{"compound": "CCl3F3Ge", "space_group": "C2/m", "method": "HSE06+D3", "remark": "doubtful", "directionally averaged hole effective mass (harmonic mean) [m_0]": 4.561}
{"compound": "cubic BaSnF6 (barium hexafluorostannate)", "space_group": "Fm-3m", "system": "(111)-plane biaxial strain: -1.6%", "method": "LDA", "remark": "doubtful", "directionally averaged hole effective mass (harmonic mean) [m_0]": 9.041}
{"compound": "Ba3PbO5", "space_group": "P-43m", "method": "MS2", "remark": "doubtful", "directionally averaged hole effective mass (harmonic mean) [m_0]": 1.159}
{"compound": "trigonal CdMg7S6Se2", "space_group": "P3m1", "method": "GGA-PBEsol", "directionally averaged hole effective mass (harmonic mean) [m_0]": 0.725}
{"compound": "tetragonal Y2O2Te (yttrium oxytelluride)", "space_group": "I4/mmm", "method": "optB88-vdW", "directionally averaged hole effective mass (harmonic mean) [m_0]": 0.442}
{"compound": "rhombohedral Mg2HgZn2Te5", "space_group": "R3m", "method": "LDA", "directionally averaged hole effective mass (harmonic mean) [m_0]": 0.196}
{"compound": "CsVCl6", "space_group": "F-43m", "method": "LDA+SOC", "remark": "doubtful", "directionally averaged hole effective mass (harmonic mean) [m_0]": 1.481}
{"compound": "tetragonal Cu2MgGeSe4", "space_group": "I-4", "method": "r²SCAN", "directionally averaged hole effective mass (harmonic mean) [m_0]": 0.296}